Computed values

niobium diphosphide (NbP₂) in Immm; PET-OMat-S (machine-learned potential); V/N 16.4 Å³ per atom
CoPdGe₄ in R-3m, -2% (0001) biaxial strain; r2SCAN+rVV10; V/N 16.1 Å³ per atom
Ag₂CuAl in P2/m; DFT-LDA; V/N 14.6 Å³ per atom
ScMo₅ in C2/m; SevenNet-0 (machine-learned potential); V/N 17.0 Å³ per atom
Mg₂Zn₃STe₄ in R3m; DFT (r2SCAN); V/N 28.7 Å³ per atom
Mn2RuC6As6 in P-31m; DFT (PBEsol); V/N 20.0 Å³ per atom
InGa3NAs3 in Pm, +3% biaxial strain in the (010) plane; r2SCAN+D3(BJ); V/N 21.2 Å³ per atom
Ca₃Fe₂O₅ in Immm; PET-OMat-S (machine-learned potential); V/N 13.1 Å³ per atom